Calculated properties

hexagonal LaY$_2$In$_6$ in No. 191, (10$\bar{1}$0)-oriented surface, t$_{film}$ = 14.7 Å by GGA-PBEsol -> electron work function 4.13 eV
cubic Cu$_7$Zn in No. 225, neutral C interstitial, 32-atom simulation cell by HSE06 -> mean density of states in a window of roughly ±0.4 eV centred on E$_F$ 0.217 states/eV per atom
Sb4S3Se3 in P21/m, neutral Sb vacancy (next to 5 S and 1 Se), 40-atom cell, from the pure elements by r2SCAN+D3(BJ) -> formation enthalpy 2.93 eV
orthorhombic La$_2$Rh$_4$AgSn$_3$ in No. 21, As at the Sn position (8-fold site), 1/9 substitution by PET-OMat-S (machine-learned potential) -> substitutional energy -0.34 eV
cubic Ra$_2$CuPoO$_6$ in No. 225, Sb at the Po position, 1/4 substitution by r²SCAN -> lattice constant a 8.338 Å, mean dopant–neighbour distance over the 6 closest atoms 2.025 Å, volumetric strain based on volume per atom -1.404 %
orthorhombic TlFeBr$_4$ in No. 52, (001)-oriented surface, t$_{film}$ = 15.2 Å by HSE06 (remark: not the ground state) -> electron affinity χ 4.84 eV
trigonal Ba$_2$CdZnO$_2$S$_2$ in No. 156 by GGA-PBEsol -> average electron effective mass 0.25 m_e
Ca2FeReO6 in P21/c, (010) surface, 5.5 Å film by GGA-PBEsol -> surface energy per unit area 1.00 J m⁻²
monoclinic V$_3$GaO$_8$ in No. 8, Ti at the vanadium position (site 1 of 3), dopant: Ti, 16.7% by vdW-DF -> net magnetic moment of the simulation cell (spin only) 3 μ_B, largest local spin magnetic moment μ$_{spin}$ 0.914 μ_B
monoclinic Pd$_3$AgTe in No. 11, (010)-oriented surface, t$_{film}$ = 7.1 Å by HISS (remark: doubtful: it includes the strain energy of another functional's geometry) -> surface energy per unit area 0.84 J m⁻²
orthorhombic Ti$_2$VSi$_2$Ge in No. 65, (010)-oriented surface, t$_{film}$ = 4.3 Å by HSE06 -> mean density of states in a window of roughly ±0.2 eV centred on E$_F$ 0.317 states/eV per atom
La2Cu6P3 in P31m, neutral P-on-Cu antisite (7-fold site), 33-atom cell by HSE12 -> mean density of states in a window of roughly ±0.4 eV centred on E$_F$ 0.247 states/eV per atom